Task: estimate the a collision-limit estimate on ωB97M(2)//PBE0-D3(BJ) result for the gas-phase reaction [InH2F]2 → 2 InH2F (remark: not checked against measurements).
Answer: log10 of an upper bound on the high-pressure rate constant in s⁻¹ (200 °C) -3.2, log10 of an upper bound on the high-pressure rate constant in s⁻¹ (300 °C) 0.5 and log10 of an upper bound on the high-pressure rate constant in s⁻¹ (400 °C) 3.1

Q: What does scalar-relativistic PBE0 give for an isolated pair of neutral Kr and Sn atoms (lowest electronic state found, relative to the separate atoms) (remark: not checked against measurements)?
A: The interaction energy (2.2 Å apart) is 2.465 eV, the interaction energy (2.4 Å apart) is 1.099 eV, the interaction energy (2.6 Å apart) is 0.441 eV, the interaction energy (2.8 Å apart) is 0.138 eV, the interaction energy (3 Å apart) is 0.009 eV and the interaction energy (3.25 Å apart) is -0.043 eV.

Q: What does PBE0-D3(BJ) give for the gas-phase reaction SiCpH3 → SiH3 + Cp?
A: The shortest Si-C distance to the leaving ligand in the reactant is 1.904 Å, the longest Si-C distance to the leaving ligand in the reactant is 3.490 Å, the total Wiberg-Mayer bond order to the leaving ligand is 0.94, the relaxed force constant of the bond that breaks is 240 N/m, the Bader charge on the leaving ligand in the reactant is -0.68 e and the electronic dissociation energy to unrelaxed fragments is 357 kJ/mol.

Task: estimate the PBEsol on HSE06 geometries result for an O vacancy (charge 0; 0.7 Å into the amorphous SiO2 from the interface; nearest its centre are O at 2.1 Å, O at 2.5 Å and Hf at 2.5 Å) in a stack of orthorhombic Hf0.5Zr0.5O2(100)/amorphous SiO2 stack (remark: atoms' shifts narrowly missed their lab check; one small model of the interface; the alloy is an ordered stand-in; atoms move off their sites).
Answer: initial-state O 1s binding-energy shift caused by the defect (one atom 2.1 Å from the defect's centre) 0.22 eV, initial-state O 1s binding-energy shift caused by the defect (one atom 2.5 Å from the defect's centre) 0.00 eV, initial-state Hf 4f binding-energy shift caused by the defect (one atom 2.5 Å from the defect's centre) -0.20 eV, initial-state O 1s binding-energy shift caused by the defect (one atom 2.6 Å from the defect's centre) 0.08 eV, initial-state O 1s binding-energy shift caused by the defect (one atom 2.7 Å from the defect's centre) -0.18 eV and initial-state O 1s binding-energy shift caused by the defect (one atom 2.9 Å from the defect's centre) -0.18 eV

Q: What does r²SCAN give for the twin boundary on the (-201) plane of β-Ga2O3 (remark: not checked against measurements)?
A: The work of separation to the crystal's plain, relaxed faces is 1.89 J/m² and the work of cleaving the perfect crystal on the boundary's planes is 2.15 J/m².

Q: What does r²SCAN give for F-43m SiGe containing 8.7×10²⁰ cm⁻³ of Al_Si defects (3.7% of Si sites) (ordered alloy supercell, periodic charge-neutral doping, pristine r2SCAN lattice constants, SOC not included) (remark: the same calculation in HSE06 missed its lab check)?
A: The computed change in the band gap on doping (between the host-like band edges) is -0.066 eV.

Q: What does LAK on r²SCAN geometries give for the metal with the most spin at an O vacancy (charge +1) in amorphous In-Ga oxide (In:Ga = 1:1) (remark: not checked against measurements; a learned potential made the glass; the isotropic part lacks core polarization; such forms are almost never the stable ones; some sites may ionize in a larger cell; some sites aren't minima in HSE06)?
A: The isotropic ⁶⁹Ga hyperfine coupling (mean over 14 sites where that is Ga) is 1798 MHz, the isotropic ⁶⁹Ga hyperfine coupling (lowest of 14 sites where that is Ga) is 723 MHz, the isotropic ⁶⁹Ga hyperfine coupling (highest of 14 sites where that is Ga) is 3628 MHz, the scatter (1σ) of the isotropic ⁶⁹Ga hyperfine coupling (over 14 sites where that is Ga) is 829 MHz, the isotropic ⁶⁹Ga hyperfine coupling (mean over the 11 sites where it's bonded to 3 O) is 1908 MHz and the isotropic ⁶⁹Ga hyperfine coupling (mean over the 3 sites where it's bonded to 4 O) is 1399 MHz.

Task: estimate the vdW-DF2 result for Sn(NMe2)4 adsorbed on bare W(110) (coverage 0.88 per nm², reacted: split into SnC4H12N2 (on W) and 2 × C2H6N (on W), 2 Sn-N bonds opened) (remark: the same calculation in r2SCAN+rVV10 missed its lab check; other products may be lower).
Answer: reactive adsorption energy from the gas (negative if exothermic) -4.49 eV

Task: estimate the LDA result for Ba-doped SrTiO3 perovskite (1 Ba replacing Sr per 4 f.u.) ((001) film at -1% biaxial strain, space group Cmm2) (remark: not checked against measurements; for one orientation of the dopants).
Answer: strain energy relative to the stress-free cell 12.4 meV per formula unit and mean in-plane stress (positive if tensile) -3.4 GPa

Task: estimate the HSE06 ΔSCF on r²SCAN+rVV10 geometries result for a C atom (in C6H16HfN2; bonded to 3 H and C; one of 2 alike) of the adsorbed product of the step N-H* + N-Hf(NEtMe)3* → (N)2Hf(NEtMe)2* + HNEtMe (earlier: Hf(NEtMe)4 binds at N-H and loses NEtMe as HNEtMe) on β-Si3N4(0001) surface with 6.0 NH2 and 6.0 NH groups per nm² (coverage 0.67 × 10¹⁴ cm⁻²) (remark: not checked against measurements; the product may have lower forms).
Answer: core-level C 1s binding-energy shift (relative to C bonded to 3 H and C in gaseous Hf(NEtMe)4) -1.21 eV

Task: estimate the HSE06 + Boltzmann transport with a constant relaxation time result for Ba3Cd2Sb4 (C2/m, #12) (r²SCAN geometry, b < c < a setting) (remark: the same calculation in r2SCAN missed its lab check on Hall coefficients for a constant mean free path; without dispersion, so weakly bound layers or chains may lie too far apart; its Fermi surface is small, so slight doping could change this greatly; this method found a gap on its coarse mesh, which may be false; so anisotropic that a polycrystal's value can lie far from the mean).
Answer: ordinary weak-field Hall coefficient at 295 K (negative if electron-like) (averaged over directions) 259 ×10⁻¹⁰ m³/C

Q: What does PBE0-D3(BJ) give for the gas-phase reaction Zr(vinyl)Cl3 → ZrHCl3 + C2H2 (remark: not checked against measurements; the saddle lies below the separated products)?
A: The activation enthalpy at 298 K (one step) is 180.0 kJ/mol and the activation entropy at 298 K and 1 bar (one step) is -6 J/(mol K).

Task: estimate the TASK on r²SCAN geometries result for 4H-SiC (P63mc) doped with gallium to 1.3×10²¹ cm⁻³ (2.78% of the silicon sites) (ordered neutral h-site dopants, 4 C neighbors, undoped-host lattice (r2SCAN), site sym. 3m, w/o SOC) (remark: not checked against measurements; another form is close in energy, and other methods may prefer it).
Answer: shift on doping of the lowest level into which the conduction band edge splits 0.074 eV, spectral weight of the lowest level into which the conduction band edge splits 89 %, shift on doping of the second-lowest level into which the conduction band edge splits 0.350 eV and spectral weight of the second-lowest level into which the conduction band edge splits 9 %

Task: estimate the r²SCAN+rVV10 result for the reaction NH2* + H2S → SH* + NH3 (surface group's replacement) on GaN(10-10) fully covered by NH2 on the top Ga sites and H on the top N sites, one per site (in-plane supercell area 0.99 nm²) (remark: not checked against measurements).
Answer: adsorption energy before reaction (negative if bound) -0.41 eV, reaction energy (from the separated reactants to the separated products) -0.52 eV, reaction energy (from the separated reactants to the separated products, at the best site found) -0.68 eV, reaction energy (from the separated reactants to the adsorbed products, before desorption) -0.91 eV and desorption energy of the gaseous product 0.39 eV

Task: estimate the RPBE//rev-vdW-DF2 result for *SiF3I → *SiF3 + *I on NiSi2(111) (Si-terminated).
Answer: energy of the transition state relative to the gas-phase reactant 0.77 eV

Task: estimate the r²SCAN+rVV10//rev-vdW-DF2 result for the reaction Cu(dmap)2* → Cu(CH3N(CH3)CH2CH(CH2)O)(dmap)* + H* on Al-terminated θ-CuAl2(001) precovered with 21.9 Cu per nm² (1.83 nm² cell, dmap: 1-dimethylamino-2-propoxide) (remark: the same calculation in rev-vdW-DF2 missed its lab check on clean surfaces' barriers; the layer has a lower arrangement that the search missed; the barrier may be far too high, as the path may not begin at the reactant's lowest pose; the surface itself rearranges; the layer rearranges into a lower form than its reference; the layer is metastable).
Answer: energy of the transition state relative to the gas-phase reactant -2.82 eV

Task: estimate the ωB97X-D3(BJ) result for gaseous ZrCp(NMe2)⁻ (quartet, anion of: (cyclopentadienyl)(dimethylamido)zirconium) (remark: a ground state's spin is unsure).
Answer: shortest Zr-C distance (center to ligand) 2.423 Å, longest Zr-C distance (center to ligand) 2.542 Å, Zr-N distance 2.129 Å and Cp-Zr-N angle 144 degrees

Task: estimate the r²SCAN result for a Ga atom (bonded to 5 O; 3.72 Å from the defect) at interstitial H (charge +1; as a hydroxyl; nearest metals Ga at 2.4 Å, Ga at 2.4 Å, Ga at 2.9 Å, Ga at 3.1 Å and Ga at 3.7 Å) in a-Ga-Zn-O (cation ratio Ga:Zn = 1:1) (remark: such values missed their lab check; a learned potential made the glass).
Answer: quadrupole coupling C_Q of ⁷¹Ga -9.7 MHz and field-gradient asymmetry η 0.72

Task: estimate the RPBE result for diffusion of the Co self-interstitial along the coincidence interface of Si-terminated CoSi2(111) with N-terminated wurtzite AlN(000-1) (9:13 coincidence cell, rotation angle 13.9°, AlN strained by 0.7% and 0.7%) (remark: the same calculation in r2SCAN missed its lab check; an idealized interface).
Answer: migration barrier (along [-101]) 1.40 eV, migration barrier (along [1-21]) 1.40 eV, migration barrier in the easiest direction minus the bulk's -0.93 eV and migration barrier in the easiest direction minus the bulk's, plus the segregation energy -0.78 eV

Task: estimate the a collision-limit estimate on ωB97M(2)//PBE0-D3(BJ) result for the gas-phase reaction [Mg(NEt2)2]2 → 2 Mg(NEt2)2 (remark: not checked against measurements).
Answer: log10 of an upper bound on the high-pressure rate constant in s⁻¹ (200 °C) -3.8, log10 of an upper bound on the high-pressure rate constant in s⁻¹ (300 °C) 0.5 and log10 of an upper bound on the high-pressure rate constant in s⁻¹ (400 °C) 3.5

Task: estimate the r²SCAN+rVV10 result for single niobium adatom on suspended monolayer MoSe2 (1H polytype) without defects (at the energy maximum along the penetration reaction coordinate).
Answer: distance from the sheet's mid-plane 2.43 Å, Bader charge of Nb 1.08 e, Hirshfeld moment of Nb 0.42 μB, net spin moment 1 μB, shortest Nb-Se distance 2.38 Å and shortest Nb-Mo distance 2.56 Å

Task: estimate the r²SCAN result for HfNi4P2 (P42/mnm, #136).
Answer: lattice constant a 6.873 Å and lattice constant c 3.530 Å

Q: What does scalar-relativistic r²SCAN give for a free pair of neutral tin atoms (different orbitals for different spins, lowest state found)?
A: The expectation value of S² (2.4 Å apart) is 2.01.

Q: What does optB88-vdW//rev-vdW-DF2 give for SiF(CH3)3/Pt(111) (remark: the same calculation in rev-vdW-DF2 missed its lab check)?
A: The adsorption energy (negative if bound) is -0.59 eV and the formation energy (against CH4(g), SiH4(g), HF(g) and H2(g)) is -1.36 eV.